DFT results

* ordered In₀.₁₂₅Al₀.₈₇₅N in Cm, Na_In defect, ordered alloy, Δμ_Na = -0.84 eV and Δμ_In = 0 eV relative to the elemental phases: r2SCAN with HSE06 band edges + a polaron self-interaction correction (remark: not checked against measurements) defect formation energy at the valence band maximum (q = -1) 6.05 eV, E_form (E_F at midgap) 3.79 eV
* 4H-SiC in P63mc, Pd on Si's site, on the 2b site with 4 C neighbours at a mean 1.89 Å, in the growth that favours it most, with chemical potentials relative to the elements of -0.73 eV for Pd and -0.59 eV for Si: r2SCAN with HSE06 band edges (remark: an unsure finite-size correction; not checked against measurements) defect formation energy at the valence band maximum (q = -3) 13.49 eV, defect formation energy at the valence band maximum (q = -4) 17.43 eV
* cubic indium sesquioxide, Hᵢ defect, dopant-favourable growth limit, μ_H − μ_H(elemental) = -0.71 eV: r2SCAN with HSE06 band edges (remark: a lower state may be missing; not checked against measurements) defect formation energy at the valence band maximum (q = +1) -1.87 eV, E_form (E_F at midgap) -0.57 eV
* rutile titania in P4₂/mnm, Sc_Ti defect, under the most favourable growth conditions for the dopant, Δμ_Sc = -8.05 eV and Δμ_Ti = -7.76 eV relative to the elemental phases: r2SCAN with HSE06 band edges (remark: not checked against measurements) defect formation energy at the valence band maximum (q = +1) 2.01 eV, defect formation energy at the valence band maximum (q = -1) 2.09 eV, E_form (E_F at midgap) 0.40 eV
* wurtzite gallium(III) nitride, B_N defect, under the most favourable growth conditions for the dopant, Δμ_B = -1.45 eV and Δμ_N = -1.3 eV relative to the elemental phases: r2SCAN with HSE06 band edges (remark: an unsure finite-size correction; not checked against measurements) defect formation energy at the valence band maximum (q = +4) 0.71 eV
* 2H-tungsten disulphide in P6₃/mmc, Ni_W defect, under the most favourable growth conditions for the dopant, Δμ_Ni = -0.71 eV and Δμ_W = -2.04 eV relative to the elemental phases: r2SCAN+rVV10 with HSE06 band edges (remark: the defect may not keep this charge in a larger cell; an unsure finite-size correction; not checked against measurements) defect formation energy at the valence band maximum (q = -4) 9.10 eV
* sphalerite zinc telluride, N_Te defect, under the most favourable growth conditions for the dopant, Δμ_N = -1.03 eV and Δμ_Te = -1.07 eV relative to the elemental phases: r2SCAN+rVV10 with HSE06 band edges + a hydrogenic model with r2SCAN's band mass (remark: not checked against measurements) defect formation energy at the valence band maximum (q = 0) 2.77 eV
* polar orthorhombic zirconium oxide, Auᵢ defect, dopant-favourable growth limit, μ_Au − μ_Au(elemental) = 0 eV: r2SCAN with HSE06 band edges (remark: a lower state may be missing; the guest may have taken a host atom's site; not checked against measurements) defect formation energy at the valence band maximum (q = -1) 10.42 eV
* tetragonal barium titanium oxide, Hᵢ defect, dopant-favourable growth limit, μ_H − μ_H(elemental) = -0.71 eV: r2SCAN with HSE06 band edges (remark: the perfect host is probably unstable at 0 K; a lower state may be missing; not checked against measurements) defect formation energy at the valence band maximum (q = +1) -1.41 eV, E_form (E_F at midgap) 0.24 eV
* c-elemental silicon, Moᵢ defect, dopant-favourable growth limit, μ_Mo − μ_Mo(elemental) = -1.41 eV: r2SCAN with HSE06 band edges (remark: a lower state may be missing; not checked against measurements) defect formation energy at the valence band maximum (q = +2) 3.33 eV, defect formation energy at the valence band maximum (q = +1) 3.33 eV, defect formation energy at the valence band maximum (q = 0) 3.70 eV, defect formation energy at the valence band maximum (q = -1) 4.88 eV, defect formation energy at the valence band maximum (q = -2) 6.57 eV, E_form (E_F at midgap) 3.70 eV
* rutile MgF2 in P42/mnm, Ta on Mg's site, in the growth that favours it most, with chemical potentials relative to the elements of 0 eV for Ta and -3.07 eV for Mg: r2SCAN with HSE06 band edges (remark: not checked against measurements) defect formation energy at the valence band maximum (q = +1) -3.51 eV, defect formation energy at the valence band maximum (q = 0) 3.70 eV, defect formation energy at the valence band maximum (q = -1) 13.39 eV
* ordered Sc₀.₁₂₅Al₀.₈₇₅N in Cm, Ge_Al defect, ordered alloy, 2a site coordinated by 4 N at an average distance of 1.91 Å, under the growth conditions most favorable for this defect, Δμ_Ge = 0 eV and Δμ_Al = -2.23 eV relative to the elemental phases: r2SCAN with HSE06 band edges (remark: the host itself is unstable; the chemical potentials are unsure; not checked against measurements) defect formation energy at the valence band maximum (q = +1) -2.03 eV, defect formation energy at the valence band maximum (q = -1) 6.75 eV, defect formation energy at the valence band maximum (q = -2) 12.10 eV, E_form (E_F at midgap) 0.64 eV
* m-hafnium dioxide, F_O defect, at the 4e position with 3 Hf and 1 O nearest neighbours, average bond length 2.19 Å, under the growth conditions giving the lowest formation energy, Δμ(F) = -5.08 eV, Δμ(O) = -5.67 eV vs. the elemental references: r2SCAN with HSE06 band edges (remark: not checked against measurements) defect formation energy at the valence band maximum (q = +1) -4.24 eV, defect formation energy at the valence band maximum (q = -1) 6.60 eV, E_form (E_F at midgap) -1.40 eV
* cadmoselite (cadmium(II) selenide), Bᵢ defect, dopant-favourable growth limit, μ_B − μ_B(elemental) = 0 eV: r2SCAN+rVV10 with HSE06 band edges (remark: a lower state may be missing; not checked against measurements) defect formation energy at the valence band maximum (q = +3) 0.57 eV, defect formation energy at the valence band maximum (q = +1) 2.43 eV, defect formation energy at the valence band maximum (q = 0) 3.94 eV, defect formation energy at the valence band maximum (q = -1) 6.01 eV, E_form (E_F at midgap) 2.95 eV
* 2H-tungsten(IV) selenide, Cuᵢ defect, dopant-favourable growth limit, μ_Cu − μ_Cu(elemental) = 0 eV: r2SCAN+rVV10 with HSE06 band edges (remark: a lower state may be missing; the defect may not keep this charge in a larger cell; not checked against measurements) defect formation energy at the valence band maximum (q = -1) 3.85 eV
* wurtzite AlN in P63mc, interstitial Mo, with the pure elements as reservoirs: HSE06 (remark: a lower state may be missing; the guest may have taken a host atom's site; a hybrid suits this metal reservoir poorly; not checked against measurements) defect formation energy at the valence band maximum (q = +4) 0.85 eV